Computed values

tetragonal Ti₄MoCu (space group P4/mmm) was studied in DFT-r2SCAN, where its nearest-neighbour bond length d(Ti–Cu) equals 2.69 Å and its nearest-neighbour bond length d(Ti–Mo) equals 2.69 Å.

Within DFT-r2SCAN, orthorhombic Cu₂FeGeS₄ (space group Pmn2₁) is found to have a site-averaged Fe spin moment (incl. induced contributions) of 4 μ_B.

rhombohedral Y₂AgSe (space group R3̄m) was studied in r²SCAN+rVV10, where its real permittivity ε′ at 633 nm equals 1.4 and its imaginary permittivity ε″ at 633 nm equals 6.2.

Within DFT-r2SCAN, hexagonal Y₁₀Ge₃As₃ (space group P6̄2m) is found to have a nearest-neighbour bond length d(Y–As) of 2.88 Å and a nearest-neighbour bond length d(Y–Ge) of 2.90 Å.

trigonal BaSrCd₂O₂S₂ (space group P3m1) was studied in r²SCAN shifted to the HSE06 gap, where its refractive index in the long-wavelength limit equals 2.10, its high-frequency dielectric constant equals 4.41, its RI at 589 nm equals 2.19, its long-wavelength Δn equals 0.094, its birefringence value (Δn) at λ = 589 nm equals 0.117 and its Abbe number Vd equals 15.

rhombohedral AmZnPO (space group R3̄m) was studied in DFT-r2SCAN, where its Fermi-level density of states equals 0.38 per eV per atom.

cubic Sr₂TiGeO₆ (space group Fm3̄m) was studied in DFT-r2SCAN, where its second-order elastic constant C11 equals 339 GPa, its second-order elastic constant C12 equals 121 GPa and its second-order elastic constant C44 equals 140 GPa.

Within r²SCAN+rVV10, orthorhombic CsP₅ (space group Pmc2₁) is found to have a second-order elastic constant C44 of 12.8 GPa, a second-order elastic constant C55 of 14.2 GPa and a second-order elastic constant C66 of 10.3 GPa.

monoclinic La₆Ti₂O₅S₈ (space group P2₁/m) was studied in DFT-r2SCAN, where its energy offset between the first and second valence bands equals 0.06 eV.

monoclinic Rb₂LiCrI₆ (space group C2/m) was studied in r²SCAN+U+rVV10, where its net magnetic moment μ equals 0.00 μB per atom.

Within DFT-r2SCAN, skutterudite YOs₄P₁₂ is found to have a dNN(P–P) of 2.30 Å, a nearest-neighbour bond length d(Os–P) of 2.36 Å and a nearest-neighbour bond length d(Y–P) of 3.10 Å.

Within DFT-r2SCAN, hexagonal Zr₆MnAl₂ (space group P6̄2m) (remark: metallic, and in good metals electrons carry most of the heat) is found to have a K/G of 1.92, a longitudinal wave speed cL of 5.06 km/s, a S-wave velocity VS of 2.81 km/s, an average speed of sound of 3.13 km/s, a Debye temperature TD of 339 K and a theoretical minimum κL of 0.79 W m⁻¹ K⁻¹.